InAl$_{3}$As$_{4}$ in P3m1 / r2SCAN meta-GGA / minimum optical phonon frequency ω$_{min}$ at the Γ point (imaginary modes negative) 46.20 cm^-1
W$_{3}$Ta in Pm$\bar{3}$n / PET-OMAD-S (machine-learned potential) (remark: without LO-TO splitting) / highest phonon wavenumber at q = 0 (without LO–TO splitting) 214 cm^-1